Calculated properties

r2SCAN meta-GGA gives Ti4N5 (I4/m) (+3.6% shear strain between [110] and [001]) an electronic density of states near the Fermi level (within about 0.2 eV) of 0.231 states/eV per atom, a strain energy Es of 7.039 meV per atom and a shear stress component of 6.147 GPa.

BLYP gives VPt3Zn2 (P4/mmm) (+1.6% biaxial strain in the (001) plane) an electronic density of states near the Fermi level (within about 0.2 eV) of 0.549 states/eV per atom.

PET-MAD-S 1.6 (machine-learned potential) predicts that Au₃AgBi₂In₂ (Fmmm, No. 69) (remark: doubtful: it relaxed to a cell whose proportions differ from the given one's by over 8%) has an average volume per atom of 22.8 Å3/atom.

DFT-LDA gives Zr₄NiCu (I422, No. 97) (remark: doubtful: it includes the strain energy of another functional's geometry) a formation energy per atom of -0.23 eV per atom.

SevenNet-0 (machine-learned potential) gives TaCo4Ti5 (P4/mmm) (remark: doubtful: it relaxed to a cell whose proportions differ from the given one's by over 8%; without LO-TO splitting) a top zone-centre optical mode of 221 cm^-1.

r2SCAN meta-GGA gives Li2PbF6 (P321) a static k value of 7.7.

r²SCAN+D3(BJ) predicts that C₁₆H₁₁BrO (P2₁/c, No. 14) (remark: doubtful: the cell isn't fully relaxed) has a hole eff. mass (directional harmonic avg.) of 4.588 m_0.

PET-MAD-S 1.6 (machine-learned potential) gives V₂PdAuS₄ (P3̄1m, No. 162) a bulk elastic modulus of 116 GPa.

SCAN gives TiZrCN (P4mm, No. 99) an electronic density of states near the Fermi level (within about 0.2 eV) of 0.243 states/eV per atom.

DFT (PBEsol) predicts that PtPd₃Co₄ (I4/mmm, No. 139) has an average volume per atom of 12.7 Å3/atom.

r2SCAN meta-GGA gives LuPt₃Ge (P4mm, No. 99) a bulk elastic modulus of 133 GPa.

DFT (PBEsol) predicts that AlO (Imm2, No. 44) (-2% isotropic strain within the (010) plane) has a hole eff. mass (directional harmonic avg.) of 1.301 m_0, a strain energy Es of 9.425 meV per atom and a mean in-plane stress σ∥ (positive = tensile) of -5.074 GPa.